DFT results

Within DFT-LDA, Sr-site-substituted SrTiO3 in the perovskite structure (3 Ba per 4 f.u.) (lowest arrangement found, (001) film at 0% biaxial strain, space group Pm, pseudocubic axes a ≤ b, single domain at 0 K and fixed strain) (remark: the same calculation in r2SCAN+rVV10 missed its lab check; for one orientation of the dopants; seems to include a switch that may be irreversible; the cell is polar, so this may be a frozen ferroelectric's response; r2SCAN+rVV10 missed a lab check of how strain shifts anatase's soft mode; omits the quantum motion that keeps real SrTiO3 non-polar) is found to have an induced polarization along the film normal at E = 1 MV/cm (softer bias polarity) of 35.97 μC cm⁻² and an energy density ∫E dP on charging to 1 MV/cm in the softer of the two out-of-plane directions of 3.08 J/cm³.
the second transition state in the aqueous cleavage of the Si-Si bond of Si(SiH3)2(OH)-SiH3 (a cluster model of silicon) by two HF (3 further explicit waters, etchant at 1 mol/L, its parts already together, associative path; at this point: Si-Si breaks) was studied in B3LYP-D4/C-PCM, where its length of the Si–Si bond to the leaving group equals 3.517 Å and its magnitude of the imaginary wavenumber equals 64 cm-1.